Calculated properties

Compound & Symmetry & Case & Theory & Remark & Result \\
\hline
Ag in place of one Ru atom 0.2 Å below the Ru/Si-terminated CsCl-type RuSi(110) surface & - & - & rev-vdW-DF2 & this method missed its lab check on pure metals; reference state: run without spin, though it may be magnetic & segregation energy (from the like site 4.2 Å deep, negative if this site is favored) -1.99 eV \\
InN & #186 & substitutional Be solute on the In site at the (0001) deformation fault (I2), defect charge of -1 & PBEsol on r²SCAN geometries & not checked against measurements & segregation energy (on the site nearest the fault plane, negative if bound, from the side of the polar fault on which the guest's energy is lower) 0.112 eV; segregation energy (on the lowest site near the fault, negative if bound, from the side of the polar fault on which the guest's energy is lower) 0.017 eV \\
antisite Al (Ni site, 1.4 Å deep) in Al-terminated NiAl(100) & - & - & BEEF-vdW on rescaled rev-vdW-DF2 geometries & the same calculation in rev-vdW-DF2 missed its lab check on pure metals & segregation energy (from the like site 4.3 Å deep, negative if this site is favored) -0.10 eV \\
Mo & #229 & As substituting for Mo at the unstable stacking fault for 1/2[11-1] slip on (112) & PBEsol on r²SCAN geometries & not checked against measurements & segregation energy (on the site nearest the fault plane, negative if bound) -1.057 eV \\
Al & Fm-3m & Y on Al's site at the coherent twin boundary on (111) & RPBE on rescaled r²SCAN geometries (VASP) & not checked against measurements; the reference site may not be converged & segregation energy (on the site nearest the fault plane, negative if bound) -0.070 eV; segregation energy (on the lowest site near the fault, negative if bound) -0.093 eV \\
TeZn & #216 & Li interstitial at the (111) coherent twin boundary, rotational twin, charge state +1 & PBEsol on r²SCAN geometries & not checked against measurements & segregation energy (on the lowest site in the fault, negative if bound, from the side of the polar fault on which the guest's energy is lower) -0.017 eV \\
Ta & #229 & sulfur on a tantalum site at a coherent twin boundary (CTB) on (112), after shear displacement parallel to the boundary plane, starting from the ideal structure & DFT (r2SCAN) & not checked against measurements; the reference site may not be converged; a lower structure may be missing & segregation energy (on the site nearest the fault plane, negative if bound) -0.356 eV; segregation energy (on the lowest site near the fault, negative if bound) -0.436 eV \\
Cu & #225 & zirconium on a copper site at a coherent twin boundary (CTB) on (111) & DFT (r2SCAN) & not checked against measurements & segregation energy (on the site nearest the fault plane, negative if bound) 0.006 eV; segregation energy (on the lowest site near the fault, negative if bound) -0.023 eV \\
SeZn & #216 & substitutional Li on the Zn site at the (111) intrinsic stacking fault, defect charge of -1 & DFT (r2SCAN) & not checked against measurements & segregation energy (on the site nearest the fault plane, negative if bound, from the side of the polar fault on which the guest's energy is lower) 0.001 eV; segregation energy (on the lowest site near the fault, negative if bound, from the side of the polar fault on which the guest's energy is lower) -0.005 eV \\
one F atom filling a single Co vacancy 3.0 Å beneath the Co/Si-terminated (100) facet of CoSi & - & F moves off-site on relaxation & rev-vdW-DF2 & this method missed its lab check on pure metals & segregation energy (from the like site 4.3 Å deep, negative if this site is favored) -0.58 eV \\
Rh & #225 & copper on a rhodium site at a coherent twin boundary (CTB) on (111) & RPBE on r²SCAN geometries & not checked against measurements & segregation energy (on the site nearest the fault plane, negative if bound) -0.071 eV \\
Ir & #225 & iron on an iridium site at a coherent twin boundary (CTB) on (111) & RPBE on r²SCAN geometries & not checked against measurements & segregation energy (on the site nearest the fault plane, negative if bound) -0.128 eV \\
AlP & #216 & substitutional Cd on the Al site at the (111) intrinsic stacking fault, defect charge of -1 & PBEsol on rescaled r²SCAN geometries (VASP) & not checked against measurements; uncertain by about 0.005 eV from the potential step across the fault & segregation energy (on the site nearest the fault plane, negative if bound, from the side of the polar fault on which the guest's energy is lower) 0.013 eV; segregation energy (on the lowest site near the fault, negative if bound, from the side of the polar fault on which the guest's energy is lower) -0.016 eV \\
Pt & #225 & substitutional In on the Pt site at the (111) intrinsic stacking fault & DFT (r2SCAN) & not checked against measurements & segregation energy (on the site nearest the fault plane, negative if bound) -0.123 eV \\
C substituting for one Ta atom at a depth of 3.3 Å in Si-terminated TaSi2(10-12) & - & C moves off-site on relaxation & rev-vdW-DF2 & this method missed its lab check on pure metals; a host atom moved far off its site; reference state: a host atom moved far off its site; reference state: metastable, as the impurity lies lower away from the site & segregation energy (from the like site 4.2 Å deep, negative if this site is favored) -0.92 eV \\
Hf substituting for one Ir atom at a depth of 0.8 Å in Si-terminated IrSi(011) & - & axes chosen so that b < a < c & r²SCAN+rVV10 on rescaled rev-vdW-DF2 geometries & the same calculation in rev-vdW-DF2 missed its lab check on pure metals; reference state: a whole plane shifted sideways, so it may depend on the slab's size & segregation energy (from the like site 3.5 Å deep, negative if this site is favored) 0.19 eV \\
Os & #194 & interstitial helium atom at an I₂-type stacking fault on (0001) & PBEsol on r²SCAN geometries & not checked against measurements & segregation energy (on the lowest site in the fault, negative if bound) -0.523 eV \\
Au & #225 & Ag substituting for Au at the unstable stacking fault for 1/6[11-2] slip on (111) & DFT (r2SCAN) & not checked against measurements & segregation energy (on the site nearest the fault plane, negative if bound) 0.020 eV; segregation energy (on the lowest site near the fault, negative if bound) 0.000 eV; change in the fault energy per 1% of sites (estimated for a dilute random solution) 0.7 mJ/m² \\
GaN & P63mc & Sn on N's site at the extrinsic stacking fault on (0001), charge -1 & DFT (r2SCAN) & not checked against measurements & segregation energy (on the site nearest the fault plane, negative if bound, from the side of the polar fault on which the guest's energy is lower) -0.039 eV \\
one Sn atom filling a single Ni vacancy 1.7 Å beneath the Ni/Si-terminated (111) facet of NiSi & - & lattice parameters b < a < c, Sn moves off the lattice site on relaxation & RPBE on rescaled rev-vdW-DF2 geometries & the same calculation in rev-vdW-DF2 missed its lab check on pure metals; metastable, as the impurity lies over 1 eV lower away from the site; reference state: metastable, as a structure with a displaced host atom lies over 1 eV lower & segregation energy (from the like site 4.0 Å deep, negative if this site is favored) -1.02 eV \\
Ru & #194 & silicon on a ruthenium site at a coherent twin boundary (CTB) on (10-12) & PBEsol on r²SCAN geometries & not checked against measurements; the reference site may not be converged & segregation energy (on the tighter site in the fault plane, negative if bound) -1.064 eV \\
AsIn & #216 & carbon on an indium site at a coherent twin boundary (CTB) on (111), rotational twin, charge state +1 & PBEsol on r²SCAN geometries & not checked against measurements & segregation energy (on the site nearest the fault plane, negative if bound, from the side of the polar fault on which the guest's energy is lower) 0.032 eV; segregation energy (on the lowest site near the fault, negative if bound, from the side of the polar fault on which the guest's energy is lower) -0.042 eV \\
GaSb & #216 & substitutional Cd on the Ga site at the (111) intrinsic stacking fault, defect charge of -1 & DFT (r2SCAN) & not checked against measurements & segregation energy (on the site nearest the fault plane, negative if bound, from the side of the polar fault on which the guest's energy is lower) -0.012 eV \\
Ge & #227 & substitutional Ga on the Ge site at the (111) intrinsic stacking fault, 0 charge state, its own carrier present, heavy-doping regime & HSE06 on r²SCAN geometries (VASP) & not checked against measurements; the cell has little or no gap & segregation energy (on the site nearest the fault plane, negative if bound) -0.046 eV \\
InP & #216 & substitutional Si on the In site at the (111) intrinsic stacking fault, defect charge of +1 & HSE06 on r²SCAN geometries (VASP) & not checked against measurements; uncertain by about 0.005 eV from the potential step across the fault & segregation energy (on the site nearest the fault plane, negative if bound, from the side of the polar fault on which the guest's energy is lower) 0.029 eV; segregation energy (on the lowest site near the fault, negative if bound, from the side of the polar fault on which the guest's energy is lower) -0.009 eV \\
Si in place of one Zr atom 1.1 Å below the Si-terminated ZrSi2(021) surface & - & axes c < a < b & RPBE on rescaled rev-vdW-DF2 geometries & the same calculation in rev-vdW-DF2 missed its lab check on pure metals; reference state: metastable, as a structure with a displaced host atom lies lower & segregation energy (from the like site 4.6 Å deep, negative if this site is favored) -1.22 eV \\
BN & #216 & substitutional C on the N site at the (111) intrinsic stacking fault, defect charge of -1 & DFT (r2SCAN) & not checked against measurements & segregation energy (on the site nearest the fault plane, negative if bound, from the side of the polar fault on which the guest's energy is lower) 0.021 eV; segregation energy (on the lowest site near the fault, negative if bound, from the side of the polar fault on which the guest's energy is lower) -0.027 eV \\
CSi & #216 & aluminum on a carbon site at a coherent twin boundary (CTB) on (111), rotational twin, charge state -1 & DFT (r2SCAN) & not checked against measurements & segregation energy (on the site nearest the fault plane, negative if bound, from the side of the polar fault on which the guest's energy is lower) 0.095 eV; segregation energy (on the lowest site near the fault, negative if bound, from the side of the polar fault on which the guest's energy is lower) -0.013 eV \\
AsGa & #216 & scandium on a gallium site at a coherent twin boundary (CTB) on (111), rotational twin, charge state 0 & HSE06 on r²SCAN geometries (VASP) & not checked against measurements & segregation energy (on the site nearest the fault plane, negative if bound) -0.053 eV; segregation energy (on the lowest site near the fault, negative if bound) -0.058 eV \\
Nb & #229 & Li substituting for Nb at the unstable stacking fault for 1/2[1-11] slip on (110) & PBEsol on r²SCAN geometries & not checked against measurements & segregation energy (on the site nearest the fault plane, negative if bound) -0.163 eV \\
Al3Sc & Pm-3m & Ga on Sc's site at the coherent twin boundary on (111), a mirror twin & r²SCAN (VASP) & not checked against measurements & segregation energy (on the site nearest the fault plane, negative if bound) -0.138 eV; segregation energy (on the lowest site near the fault, negative if bound) -0.171 eV; change in the fault energy per 1% of sites (of the Sc sites, estimated for a dilute random solution) -2.8 mJ/m² \\
substitutional As on the Rh site 0.8 Å below the Si-terminated (011) surface of MnP-type RhSi & - & lattice parameters b < a < c, As moves off the lattice site on relaxation & rev-vdW-DF2 & this method missed its lab check on pure metals; metastable, as the impurity lies lower away from the site; reference state: a whole plane shifted sideways, so it may depend on the slab's size & segregation energy (from the like site 3.3 Å deep, negative if this site is favored) -1.21 eV \\